Computed values

An N atom (in C12H34N4Zr; bonded to 2 C and Zr; one of 2 alike) of reacted Zr(NEtMe)4 (turned into C12H34N4Zr (with H2 from the slab, on O)) on a-SiO2 with OH coverage of 4.1 nm⁻² (adsorbed at an areal density of 0.69/nm²) was studied in r2SCAN on r2SCAN+rVV10 geometries (remark: one small patch, and a learned potential made the glass; the surface is metastable, as it has a lower form; other products may be lower), where its Q_Bader of N (ground state) equals -1.29 e, its Bader charge of N with the core hole (hole charge included) equals -1.21 e, its ΔN_Bader of the adsorbate (core-hole state minus ground state, overestimates charge transfer) equals 0.11 and its initial-state N 1s CLS range over like atoms (max − min) equals 0.05 eV. Within r2SCAN + T-matrix and Boltzmann transport, the Ni_Zn defect in zinc oxide (ZnO) (1 × 10^20 defects per cm^3, each with charge +1 and 3 unpaired electrons, no scattering by free carriers, mean over crystal directions) (remark: this method missed its lab check on dopants that give free carriers; leaves out scattering by the defect's spin or reorientation) is found to have a lattice thermal conductivity at 300 K with defect scattering from the mass difference only of 47.9 W/m·K.